Q: What does ωB97M-V/SMD//B3LYP-D4 give for the second transition state in the aqueous cleavage of the Cd-S bond of Cd(OH)(H2O)2-SH (a cluster model of CdS) by HBr (3 further explicit waters, etchant at 1 mol/L, its parts already together, a path on which the metal first binds the new group; at this point: Cd-S breaks)?
A: The Cd-S Wiberg bond order (bond to the leaving group) is 0.06, the intrinsic atomic orbital charge on the central Cd is 1.50 e and the intrinsic atomic orbital charge on the leaving S is -0.80 e.